Computed values

1. Ca2BaBr6 (P-31m), (11-20) face, thickness t = 11.0 Å: HSE06 hybrid DFT ⟨dNN⟩ 2.894 Å, slab thickness between the outermost nuclei 10.18 Å, minimum interatomic distance 2.799 Å
2. IrV2C (R3m), (11-20) face, thickness t = 8.5 Å: r2SCAN meta-GGA ⟨dNN⟩ 2.107 Å, slab thickness between the outermost nuclei 7.288 Å, minimum interatomic distance 1.959 Å
3. Al6Ga2Co (Immm), (001) face, thickness t = 6.2 Å: r2SCAN meta-GGA ⟨dNN⟩ 2.424 Å, slab thickness between the outermost nuclei 4.485 Å, minimum interatomic distance 2.348 Å
4. AlZn2MgCa (I-4m2), (100) face, thickness t = 10.5 Å: r2SCAN meta-GGA ⟨dNN⟩ 2.647 Å, slab thickness between the outermost nuclei 8.469 Å, minimum interatomic distance 2.413 Å
5. ZnCrTi2 (P4/mmm), (110) face, thickness t = 4.3 Å: r2SCAN meta-GGA ⟨dNN⟩ 2.442 Å, slab thickness between the outermost nuclei 2.123 Å, minimum interatomic distance 2.368 Å
6. SnNbTi2 (Cmcm), (001) face, thickness t = 9.4 Å: r2SCAN meta-GGA ⟨dNN⟩ 2.755 Å, slab thickness between the outermost nuclei 7.652 Å, minimum interatomic distance 2.705 Å
7. Zn2Pd3O8 (C2/m), (100) face, thickness t = 9.4 Å: HSE06 hybrid DFT ⟨dNN⟩ 1.944 Å, slab thickness between the outermost nuclei 7.180 Å, minimum interatomic distance 1.874 Å
8. AuPt3Sb8 (R-3), (0001) face, thickness t = 3.8 Å: r2SCAN meta-GGA ⟨dNN⟩ 2.799 Å, slab thickness between the outermost nuclei 1.874 Å, minimum interatomic distance 2.776 Å